Calculated properties

## dissociation of adsorbed RuOF into adsorbed RuO and F on Zn-precovered Ru(0001) (13.8 Zn atoms per nm²), 1.02 nm² surface supercell
harmonic transition-state theory on r²SCAN+rVV10//rev-vdW-DF2 results
remark: the same calculation in rev-vdW-DF2 missed its lab check on clean surfaces' barriers; the surface itself rearranges
log₁₀(k_−1/s⁻¹), reverse step, per site with θ = 1 for each reacting adsorbate, T = 300 °C: 7.1

## hydrogen transfer to the surface (SiH₂Cl₂* → SiHCl₂* + H*) on Si-terminated C54-TiSi₂(111) with an initial Cl adatom density of 10.3 nm⁻², 1.36 nm² surface supercell
harmonic transition-state theory on RPBE//rev-vdW-DF2 results
remark: the surface itself rearranges; the layer rearranges into a higher form than its reference, and a lower one may exist; an adsorbed state may be short-lived; the layer rearranges into a lower form than its reference; the layer has a lower arrangement that the search missed; counts from the reactant's rearranged layer; the top may be too high, as its layer is in a higher form than the reactant's; may include a further rebuilding of the surface
log₁₀(k_−1/s⁻¹), reverse step, per site with θ = 1 for each reacting adsorbate, T = 300 °C: -0.4

## decomposition of surface-bound SiHCH₃ to surface-bound CH₃ and SiH on silicon-terminated TaSi₂(10-12)
harmonic transition-state theory on RPBE//rev-vdW-DF2 results
log₁₀(k_−1/s⁻¹), reverse step, per site with θ = 1 for each reacting adsorbate, T = 300 °C: 3.2

## reaction Ru(chd)(CO)3* → Ru(cyclo[CH2CHCHCHCHCH])(CO)3* + H* on Al-terminated RuAl(100), chd: 1,3-cyclohexadiene
harmonic transition-state theory on optB88-vdW//rev-vdW-DF2 results
remark: the same calculation in rev-vdW-DF2 missed its lab check on barriers; the barrier may be too low, as DFT didn't follow the whole path
log₁₀(k_−1/s⁻¹), reverse step, per site with θ = 1 for each reacting adsorbate, T = 300 °C: 2.5
log10 of the reactive sticking coefficient at 300 °C: 0.0

## carbon-depositing step CCN* → CN* + C* on silicon-terminated CoSi₂(111)
harmonic transition-state theory on r²SCAN+rVV10//rev-vdW-DF2 results
remark: the same calculation in rev-vdW-DF2 missed its lab check on barriers; the surface itself rearranges
log₁₀(k_−1/s⁻¹), reverse step, per site with θ = 1 for each reacting adsorbate, T = 300 °C: 9.5

## surface reaction TiBr₄* + AlH₃* → AlH₃Br* + TiBr₃* on the Al-terminated γ-TiAl(110) surface
harmonic transition-state theory on r²SCAN+rVV10//rev-vdW-DF2 results
remark: the same calculation in rev-vdW-DF2 missed its lab check on barriers; a bond is so stretched that an adsorbate may be little more than its pieces; the energy of spin polarization is rev-vdW-DF2's; a lower path, on which other bonds change too, may exist; the slab's lower magnetic state isn't used
log₁₀(k_−1/s⁻¹), reverse step, per site with θ = 1 for each reacting adsorbate, T = 300 °C: 0.2

## reaction Ti(C2H5)CpCl2* → TiCpCl2* + C2H5* on Al-terminated Al3Ti(110)
harmonic transition-state theory on RPBE//rev-vdW-DF2 results
remark: the barrier may be far too high, as the path may not begin at the reactant's lowest pose
log₁₀(k_−1/s⁻¹), reverse step, per site with θ = 1 for each reacting adsorbate, T = 300 °C: -0.9

## CH₃C(CH₂)NC* → CH₂C(CH₂)NC* + H* on Ni/Si-terminated NiSi(111)
harmonic transition-state theory on rev-vdW-DF2 results
remark: this method missed its lab check on barriers; the barrier may be far too high, as the path may not begin at the reactant's lowest pose
log₁₀(k_−1/s⁻¹), reverse step, per site with θ = 1 for each reacting adsorbate, T = 300 °C: 2.9